DFT results

- clean Mo(110), H2 adsorbed on a full inhibitor layer of butanoic acid (bound by nPrCOOH → C4H7O* + O* + ½ H2; 3.9 per nm²), A = 1.54 nm² per cell: r²SCAN+rVV10 Δμ per cell on adsorption (positive for positive end outward) 0.01 e Å, change in work function upon adsorption -0.01 eV, vibrational zero-point term in the adsorption energy 0.15 eV, harmonic adsorption entropy at 250 °C and 1 bar -127 J/(mol K)
- Si(100)-(2×1), with one H on each dimer atom, carrying the product of Ru(PhEt)(Et-chd) → Ru(PhEt)* + Et-chd, H2 adsorbed, 1.18 nm² cell: r²SCAN+rVV10 (remark: the precursor's own reaction is doubtful) Δμ per cell on adsorption (positive for positive end outward) -0.01 e Å, vibrational zero-point term in the adsorption energy 0.04 eV, harmonic adsorption entropy at 250 °C and 1 bar -67 J/(mol K)
- clean Pt(111), H2O adsorbed on a full inhibitor layer of acetylacetone (enol) (bound by Hacac → C5H7O2* + ½ H2; 2.4 per nm²), A = 1.67 nm² per cell: r²SCAN+rVV10 Δμ per cell on adsorption (positive for positive end outward) -0.08 e Å, change in work function upon adsorption 0.08 eV, vibrational zero-point term in the adsorption energy 0.07 eV, harmonic adsorption entropy at 250 °C and 1 bar -133 J/(mol K)
- clean Co(0001), bis(acetylacetonato)dicarbonylruthenium adsorbed, A = 1.47 nm² per cell: r²SCAN+rVV10 (remark: crowded by its periodic images; the adsorbed molecule has a nearly broken bond) Δμ per cell on adsorption (positive for positive end outward) 0.73 e Å, change in work function upon adsorption -0.89 eV, vibrational zero-point term in the adsorption energy -0.19 eV, harmonic adsorption entropy at 250 °C and 1 bar -265 J/(mol K)
- bare TiC(100) slab, tricarbonyl(trimethylenemethane)ruthenium adsorbed, A = 1.21 nm² per cell: r²SCAN+rVV10 (remark: a lower, reacted state exists) Δμ per cell on adsorption (positive for positive end outward) 0.06 e Å, change in work function upon adsorption -0.09 eV, vibrational zero-point term in the adsorption energy 0.06 eV, harmonic adsorption entropy at 250 °C and 1 bar -235 J/(mol K)
- amorphous SiO2 with 4.1 OH per nm², carrying the product of O-H* + Ru(acac)2(CO)2 → O-Ru(acac)(CO)2* + Hacac, H2 adsorbed, 1.45 nm² cell: r²SCAN+rVV10 (remark: one patch of a glass that a learned potential made; the precursor's own reaction is doubtful; the slab has a lower form) Δμ per cell on adsorption (positive for positive end outward) 0.43 e Å, vibrational zero-point term in the adsorption energy 0.18 eV, harmonic adsorption entropy at 250 °C and 1 bar -124 J/(mol K)
- Si0.5Ge0.5(100), with OH on each dimer's Si and H on its Ge, on alternate sides of the row, tricarbonyl(trimethylenemethane)ruthenium adsorbed, 1.22 nm² cell: r²SCAN+rVV10 (remark: one random arrangement of the alloy) Δμ per cell on adsorption (positive for positive end outward) -0.11 e Å, vibrational zero-point term in the adsorption energy 0.03 eV, harmonic adsorption entropy at 250 °C and 1 bar -183 J/(mol K)
- clean Ru(0001), bis(acetylacetonato)dioxomolybdenum adsorbed, A = 1.57 nm² per cell: r²SCAN+rVV10 (remark: a bond of the adsorbed molecule is much longer than in the gas) Δμ per cell on adsorption (positive for positive end outward) 1.15 e Å, change in work function upon adsorption -1.34 eV, vibrational zero-point term in the adsorption energy -0.04 eV, harmonic adsorption entropy at 250 °C and 1 bar -272 J/(mol K)
- β-Si3N4(0001) with 6.0 OH and 6.0 NH per nm², carrying the product of O-H* + Ru(PhEt)(Et-chd) → O-Ru(PhEt)(Et-chd·H)*, H2 adsorbed, A = 1.50 nm² per cell: r²SCAN+rVV10 (remark: the slab has a lower form) Δμ per cell on adsorption (positive for positive end outward) -0.03 e Å, vibrational zero-point term in the adsorption energy 0.06 eV, harmonic adsorption entropy at 250 °C and 1 bar -72 J/(mol K)
- amorphous TiO2 with 4.1 OH per nm², carrying the product of Ru(acac)2(CO)2 → Ru(acac)2(CO)* + CO, H2 adsorbed, A = 1.46 nm² per cell: r²SCAN+rVV10 (remark: one patch of a glass that a learned potential made) Δμ per cell on adsorption (positive for positive end outward) 0.01 e Å, vibrational zero-point term in the adsorption energy 0.07 eV, harmonic adsorption entropy at 250 °C and 1 bar -81 J/(mol K)
- amorphous WO3 with 4.1 OH per nm² (a model of tungsten's native oxide), carrying the product of O-H* + Mo(MeCp)(CO)2(NO) → O-Mo(CO)2(NO)* + MeCpH, H2 adsorbed, A = 1.46 nm² per cell: r²SCAN+rVV10 (remark: includes a rearrangement of the surface; one patch of a glass that a learned potential made; the precursor's own reaction is doubtful) Δμ per cell on adsorption (positive for positive end outward) 0.18 e Å, vibrational zero-point term in the adsorption energy 0.15 eV, harmonic adsorption entropy at 250 °C and 1 bar -116 J/(mol K)
- clean (001) surface of C54-type TiSi$_2$, (benzene)(1,3-cyclohexadiene)ruthenium adsorbed, A = 1.57 nm² per cell: r²SCAN+rVV10 (remark: the adsorbed molecule has a nearly broken bond; the slab has a lower form) Δμ per cell on adsorption (positive for positive end outward) 0.12 e Å, change in work function upon adsorption -0.17 eV, vibrational zero-point term in the adsorption energy -0.05 eV, harmonic adsorption entropy at 250 °C and 1 bar -213 J/(mol K)
- a-HfO$_2$ (6.7 OH/nm²) bearing O-MoOF$_3$* from O-H* + MoOF$_4$ → O-MoOF$_3$* + HF, H2 adsorbed, A = 1.19 nm² per cell: r²SCAN+rVV10 (remark: one patch of a glass that a learned potential made; the precursor's own reaction is doubtful) Δμ per cell on adsorption (positive for positive end outward) 0.00 e Å, vibrational zero-point term in the adsorption energy 0.06 eV, harmonic adsorption entropy at 250 °C and 1 bar -77 J/(mol K)
- clean W(110), H2 adsorbed on a full inhibitor layer of octylphosphonic acid (bound by OctPO3H2 → PC8H18O3* + ½ H2; 5.4 per nm²), A = 1.48 nm² per cell: r²SCAN+rVV10 Δμ per cell on adsorption (positive for positive end outward) 0.00 e Å, change in work function upon adsorption 0.00 eV, vibrational zero-point term in the adsorption energy 0.16 eV, harmonic adsorption entropy at 250 °C and 1 bar -125 J/(mol K)
- θ-TaN(0001) with 1 ML NH on the next-layer N sites, MoO2Cl2 adsorbed, A = 0.89 nm² per cell: r²SCAN+rVV10 (remark: crowded by its periodic images; the adsorbed molecule is an ion) Δμ per cell on adsorption (positive for positive end outward) -0.92 e Å, change in work function upon adsorption 1.89 eV, vibrational zero-point term in the adsorption energy -0.01 eV, harmonic adsorption entropy at 250 °C and 1 bar -153 J/(mol K)
- bare β-Mo2N(001), HfCl4 adsorbed, A = 1.44 nm² per cell: r²SCAN+rVV10 (remark: r2SCAN+rVV10's magnetism here may be an artefact; the slab has a lower form) Δμ per cell on adsorption (positive for positive end outward) -0.20 e Å, change in work function upon adsorption 0.25 eV, vibrational zero-point term in the adsorption energy 0.03 eV, harmonic adsorption entropy at 250 °C and 1 bar -202 J/(mol K)
- O-terminated TiN(111) with 1 ML O on the sites of the next N layer and H on 1/3 of the O atoms, dimethylbis(methylcyclopentadienyl)hafnium adsorbed, A = 1.62 nm² per cell: r²SCAN+rVV10 Δμ per cell on adsorption (positive for positive end outward) 0.48 e Å, change in work function upon adsorption -0.54 eV, vibrational zero-point term in the adsorption energy 0.04 eV, harmonic adsorption entropy at 250 °C and 1 bar -184 J/(mol K)
- clean Rh(111), RuO4 adsorbed, A = 0.99 nm² per cell: r²SCAN+rVV10 (remark: a bond of the adsorbed molecule is much longer than in the gas; r2SCAN+rVV10's magnetism here may be an artefact) Δμ per cell on adsorption (positive for positive end outward) -0.24 e Å, change in work function upon adsorption 0.44 eV, vibrational zero-point term in the adsorption energy -0.03 eV, harmonic adsorption entropy at 250 °C and 1 bar -173 J/(mol K)
- disordered RuO$_2$ on Ru(0001) with an OH density of 3.8 nm⁻² (ruthenium native-oxide model), tetrakis(ethylmethylamido)hafnium adsorbed, A = 1.57 nm² per cell: r²SCAN+rVV10 (remark: a lower, reacted state exists; includes a change of the surface's moments; includes a rearrangement of the surface; one patch of a glass that a learned potential made) Δμ per cell on adsorption (positive for positive end outward) 0.86 e Å, change in work function upon adsorption -0.99 eV, vibrational zero-point term in the adsorption energy 0.05 eV, harmonic adsorption entropy at 250 °C and 1 bar -276 J/(mol K)
- amorphous MoO$_3$ surface bearing 4.1 OH groups per square nanometer, a model of the native oxide on Mo metal, bis(cyclopentadienyl)ruthenium adsorbed, A = 1.46 nm² per cell: r²SCAN+rVV10 (remark: a structure isn't fully relaxed; an electron probably moves on adsorption; one patch of a glass that a learned potential made; the adsorbed molecule is an ion) Δμ per cell on adsorption (positive for positive end outward) 1.33 e Å, vibrational zero-point term in the adsorption energy 0.03 eV, harmonic adsorption entropy at 250 °C and 1 bar -151 J/(mol K)
- bare Ir(111), bis(ethylcyclopentadienyl)ruthenium adsorbed, 1.02 nm² cell: r²SCAN+rVV10 (remark: crowded by its periodic images; the adsorbed molecule has a nearly broken bond) Δμ per cell on adsorption (positive for positive end outward) 1.05 e Å, change in work function upon adsorption -1.88 eV, vibrational zero-point term in the adsorption energy -0.09 eV, harmonic adsorption entropy at 250 °C and 1 bar -220 J/(mol K)
- AlN(0001), with NH2 on three in four of the top Al atoms and NH3 on the rest, carrying the product of N-H* + RuCp2 → N-Ru(C5H5)* + CpH, H2 adsorbed, A = 1.00 nm² per cell: r²SCAN+rVV10 (remark: the polar slab has an unscreened field; the reference surface relaxed to a lower form) Δμ per cell on adsorption (positive for positive end outward) 0.00 e Å, vibrational zero-point term in the adsorption energy 0.05 eV, harmonic adsorption entropy at 250 °C and 1 bar -68 J/(mol K)